Computed values

formula	symmetry	case	theory	remark	result
indium beryllium phosphide InBeP	P4/nmm	at the lattice parameters of LiBeP	DFT (PBEsol)	-	average DOS within approximately ±0.2 eV of the Fermi level 0.433 states/eV per atom
vanadium tungsten silicide VWSi2	Pmmm	-	DFT (PBEsol)	-	average DOS within approximately ±0.2 eV of the Fermi level 0.671 states/eV per atom; mean Fermi velocity ⟨vF⟩ 5.112 10⁵ m/s
InBNAs	P3m1	-	r2SCAN+rVV10	-	average DOS within approximately ±0.2 eV of the Fermi level 0.346 states/eV per atom
PtCuAl	I4mm	at 9 GPa	DFT (PBEsol)	-	average DOS within approximately ±0.2 eV of the Fermi level 0.353 states/eV per atom; mean Fermi velocity ⟨vF⟩ 8.169 10⁵ m/s
PrBi2O4I	P4/mmm	at p = 12 GPa	DFT (PBEsol)	-	average DOS within approximately ±0.2 eV of the Fermi level 1.054 states/eV per atom; electron spin polarization in an energy window around EF 96.78 %; largest local spin magnetic moment μ_spin 1.727 μB
NiCuAl intermetallic	Cm	under uniaxial strain of -2.4% in the [001] direction	DFT (PBEsol)	-	average DOS within approximately ±0.2 eV of the Fermi level 0.502 states/eV per atom
CuMnSeTe	R3m	-	DFT (PBE)	not the ground state	average DOS within approximately ±0.2 eV of the Fermi level 0.248 states/eV per atom; mean Fermi velocity ⟨vF⟩ 7.348 10⁵ m/s; electron spin polarization in an energy window around EF 79.47 %; largest local spin magnetic moment μ_spin 3.920 μB
MnFePt6 intermetallic	Fm-3m	-	DFT (r2SCAN)	not the ground state	average DOS within approximately ±0.2 eV of the Fermi level 0.682 states/eV per atom; largest local spin magnetic moment μ_spin 4.009 μB
VTe2	-	sheet, on the lattice of CrTe2	DFT-LDA	doubtful	average DOS within approximately ±0.2 eV of the Fermi level 0.795 states/eV per atom; electron spin polarization in an energy window around EF -15.66 %
SrSc2PbO6	P4/mmm	at 6 GPa	DFT (PBEsol)	-	average DOS within approximately ±0.2 eV of the Fermi level 0.969 states/eV per atom
LiMg intermetallic	P4/mmm	-	WC	-	average DOS within approximately ±0.2 eV of the Fermi level 0.410 states/eV per atom; mean Fermi velocity ⟨vF⟩ 9.131 10⁵ m/s
Al (aluminium)	Fm-3m	at p = 4.5 GPa	PBE+D3	-	average DOS within approximately ±0.2 eV of the Fermi level 0.354 states/eV per atom; mean Fermi velocity ⟨vF⟩ 14.98 10⁵ m/s
Be3PBi	Pmm2	-	revPBE+D3(BJ)	-	average DOS within approximately ±0.2 eV of the Fermi level 0.164 states/eV per atom
ruthenium tungsten oxide RuWO5	Amm2	-	DFT (PBEsol)	-	average DOS within approximately ±0.2 eV of the Fermi level 0.244 states/eV per atom
SnZrS2Te2	-	two-dimensional crystal, in-plane εxx = εyy = +1.5%	DFT (r2SCAN)	-	average DOS within approximately ±0.2 eV of the Fermi level 0.277 states/eV per atom
hcp hafnium metal	-	-	DFT (PBEsol)	-	average DOS within approximately ±0.2 eV of the Fermi level 0.813 states/eV per atom; mean Fermi velocity ⟨vF⟩ 3.798 10⁵ m/s
Sb (elemental antimony)	Pm-3m	-	rSCAN	-	average DOS within approximately ±0.2 eV of the Fermi level 0.479 states/eV per atom; mean Fermi velocity ⟨vF⟩ 16.04 10⁵ m/s
ordered Hf0.25Zr0.25Ti0.5Si	Pmmm	at p = 5 GPa	DFT (PBEsol)	-	average DOS within approximately ±0.2 eV of the Fermi level 0.532 states/eV per atom
tantalum molybdenum nitride TaMo2N3	P-6m2	-	RPBE	-	average DOS within approximately ±0.2 eV of the Fermi level 0.448 states/eV per atom
Ru2Nb3C2N3	Amm2	-	DFT (PBE)	-	average DOS within approximately ±0.2 eV of the Fermi level 0.434 states/eV per atom
ordered Si2.5Ge0.5C2	Cm	-	revTPSS	-	average DOS within approximately ±0.2 eV of the Fermi level 0.105 states/eV per atom
chromium niobium sulfide CrNbS4	P-6m2	-	r2SCAN+rVV10	doubtful	average DOS within approximately ±0.2 eV of the Fermi level 0.443 states/eV per atom
Ga4N3P	P3m1	(10-10) in-plane biaxial strain of -4.5%, no out-of-plane cell relaxation	DFT (PBE)	-	average DOS within approximately ±0.2 eV of the Fermi level 0.045 states/eV per atom; total energy per atom referenced to zero strain 61.90 meV atom⁻¹; average of the two in-plane principal stresses (tension taken as positive) -17.41 GPa
ordered Ta0.5Nb0.5S1.5Se0.5	P3m1	(0001)-plane biaxial strain: -0.8%	revTPSS	-	average DOS within approximately ±0.2 eV of the Fermi level 0.807 states/eV per atom